Calculated properties

At the r2SCAN+rVV10 level, a-As40Sb18Se29S13 (remark: a learned potential made the glass) shows a volumetric mass density of 4.632 g/cm3, a tensile modulus of 18.8 GPa, a ⟨CN⟩ of 2.61, an average bond length of 2.508 angstrom and a formation energy relative to the pure elements of -0.0417 eV per atom.
At the r2SCAN+rVV10 level, amorphous 45.5B2O3-19.8Al2O3-19.8GeO2-14.9SiO2 (mol%) (remark: a learned potential made the glass) shows a volumetric mass density of 2.369 g/cm3, a tensile modulus of 43.4 GPa, an average cation coordination number of 3.54, an average bond length of 1.564 angstrom and a formation energy relative to the pure elements of -2.58 eV per atom.
At the r2SCAN+rVV10 level, amorphous 50.6ZnO-23.5In2O3-25.9SnO2 (mol%) (remark: a learned potential made the glass) shows a volumetric mass density of 6.495 g/cm3, a tensile modulus of 107 GPa, an average cation coordination number of 5.16, an average bond length of 2.081 angstrom and a formation energy relative to the pure elements of -1.70 eV per atom.
At the r2SCAN+rVV10 level, amorphous 48.9HfO2-31.5ZrO2-8.7Al2O3-10.9SiO2 (mol%) (remark: a learned potential made the glass) shows a volumetric mass density of 6.714 g/cm3, a tensile modulus of 130 GPa, an average cation coordination number of 5.90, an average bond length of 2.045 angstrom and a formation energy relative to the pure elements of -3.54 eV per atom.
According to a learned potential, a-As44Te36.4Se19.6 has a volumetric mass density of 4.968 g/cm3, an atomic density of 31.53 atoms/nm³ and a ⟨r⟩ of 2.489.
According to a learned potential, amorphous Sr57Si43 oxynitride with 25% N has a volumetric mass density of 3.864 g/cm3, an atomic density of 64.68 atoms/nm³ and an average cation coordination number of 5.558.
According to r2SCAN+rVV10, amorphous 69.5In2O3-18.6ZnO-11.9GeO2 (mol%) (remark: a learned potential made the glass) has a volumetric mass density of 6.726 g/cm3, a tensile modulus of 110 GPa, an average cation coordination number of 5.50, an average bond length of 2.133 angstrom and a formation energy relative to the pure elements of -1.77 eV per atom.
According to r2SCAN+rVV10, amorphous 94.2GeO2-5.8Ga2O3 (mol%) (remark: a learned potential made the glass) has a volumetric mass density of 3.739 g/cm3, a tensile modulus of 39.7 GPa, an average cation coordination number of 4.06, an average bond length of 1.762 angstrom and a formation energy relative to the pure elements of -1.72 eV per atom.
According to r2SCAN+rVV10, amorphous Sb25Ge11Te37Se27 (remark: a learned potential made the glass) has a volumetric mass density of 5.376 g/cm3, a tensile modulus of 19.6 GPa, a ⟨CN⟩ of 2.62, an average bond length of 2.708 angstrom and a formation energy relative to the pure elements of -0.0733 eV per atom.
According to r2SCAN+rVV10, amorphous Hf52Si28Ta20 oxide (remark: a learned potential made the glass) has a volumetric mass density of 6.851 g/cm3, a tensile modulus of 98.8 GPa, an average cation coordination number of 5.36, an average bond length of 1.964 angstrom and a formation energy relative to the pure elements of -3.33 eV per atom.
At the r²SCAN level, Co44Fe36P20 amorphous alloy (remark: a learned potential made the glass) shows a volumetric mass density of 7.627 g/cm3, a ⟨CN⟩ of 12.2, an average bond length of 2.526 angstrom and a formation energy relative to the pure elements of -0.126 eV per atom.
At the r2SCAN+rVV10 level, amorphous 78Al2O3-22La2O3 (mol%) (remark: a learned potential made the glass) shows a volumetric mass density of 4.038 g/cm3, a tensile modulus of 116 GPa, an average cation coordination number of 5.00, an average bond length of 2.021 angstrom and a formation energy relative to the pure elements of -3.36 eV per atom.
At the r2SCAN+rVV10 level, amorphous 85.7HfO2-14.3Nb2O5 (mol%) (remark: a learned potential made the glass) shows a volumetric mass density of 8.276 g/cm3, a tensile modulus of 137 GPa, an average cation coordination number of 6.43, an average bond length of 2.085 angstrom and a formation energy relative to the pure elements of -3.49 eV per atom.
At the r2SCAN+rVV10 level, amorphous 78.8ZrO2-12.7Y2O3-8.5La2O3 (mol%) (remark: a learned potential made the glass) shows a volumetric mass density of 5.594 g/cm3, a tensile modulus of 131 GPa, an average cation coordination number of 6.53, an average bond length of 2.219 angstrom and a formation energy relative to the pure elements of -3.73 eV per atom.
According to r²SCAN, Ti59Zr24Co17 amorphous alloy (remark: a learned potential made the glass) has a volumetric mass density of 5.739 g/cm3, a ⟨CN⟩ of 12.4, an average bond length of 2.909 angstrom and a formation energy relative to the pure elements of 0.00879 eV per atom.
According to r2SCAN+rVV10, amorphous 78.7HfO2-12.4Y2O3-9SrO (mol%) (remark: a learned potential made the glass) has a volumetric mass density of 8.178 g/cm3, a tensile modulus of 121 GPa, an average cation coordination number of 6.46, an average bond length of 2.196 angstrom and a formation energy relative to the pure elements of -3.75 eV per atom.
At the r2SCAN+rVV10 level, a-Si36Sn12Se52 (remark: a learned potential made the glass) shows a volumetric mass density of 3.941 g/cm3, a tensile modulus of 28.1 GPa, a ⟨CN⟩ of 2.92, an average bond length of 2.427 angstrom and a formation energy relative to the pure elements of -0.284 eV per atom.
According to r2SCAN+rVV10, amorphous 38.2Ga2O3-27.9ZnO-25SiO2-8.8In2O3 (mol%) (remark: a learned potential made the glass) has a volumetric mass density of 5.009 g/cm3, a tensile modulus of 104 GPa, an average cation coordination number of 4.58, an average bond length of 1.912 angstrom and a formation energy relative to the pure elements of -2.11 eV per atom.
At the r2SCAN+rVV10 level, amorphous 38.9Ta2O5-61.1HfO2 (mol%) (remark: a learned potential made the glass) shows a volumetric mass density of 8.392 g/cm3, a tensile modulus of 119 GPa, an average cation coordination number of 6.03, an average bond length of 2.034 angstrom and a formation energy relative to the pure elements of -3.31 eV per atom.
At the r2SCAN+rVV10 level, a-Si0.8B0.2O0.585N0.877 (remark: a learned potential made the glass) shows a volumetric mass density of 2.672 g/cm3, a tensile modulus of 163 GPa, an average cation coordination number of 3.80, an average bond length of 1.660 angstrom and a formation energy relative to the pure elements of -1.67 eV per atom.
According to r2SCAN+rVV10, a-Sb32Te50Se18 (remark: a learned potential made the glass) has a volumetric mass density of 5.707 g/cm3, a tensile modulus of 22.3 GPa, a ⟨CN⟩ of 2.60, an average bond length of 2.833 angstrom and a formation energy relative to the pure elements of -0.0396 eV per atom.
At the r2SCAN+rVV10 level, amorphous Al42B42Si16 oxide (remark: a learned potential made the glass) shows a volumetric mass density of 2.370 g/cm3, a tensile modulus of 70.9 GPa, an average cation coordination number of 3.75, an average bond length of 1.624 angstrom and a formation energy relative to the pure elements of -2.85 eV per atom.
According to r2SCAN+rVV10, amorphous Ge22Se47Te31 (remark: a learned potential made the glass) has a volumetric mass density of 4.660 g/cm3, a tensile modulus of 15.5 GPa, a ⟨CN⟩ of 2.48, an average bond length of 2.494 angstrom and a formation energy relative to the pure elements of -0.0828 eV per atom.
According to r2SCAN+rVV10, amorphous 67.5HfO2-32.5La2O3 (mol%) (remark: a learned potential made the glass) has a volumetric mass density of 7.755 g/cm3, a tensile modulus of 105 GPa, an average cation coordination number of 6.58, an average bond length of 2.310 angstrom and a formation energy relative to the pure elements of -3.77 eV per atom.